Computed values

formula	functional	remark	activation barrier with respect to the separately adsorbed reactants [eV]
the reaction Al(CH3)2* + MoBr4* → Al(CH3)2Br* + MoBr3* on Mo(110)	RPBE//rev-vdW-DF2	only an estimate, as no saddle converged; a reactant or product has no intact minimum	1.01
the reaction CHICO* + O* → CICO* + OH* on Ru(0001)	rev-vdW-DF2	this method missed its lab check; further bonds break past the saddle; the top lies below the separated reactants or products	1.84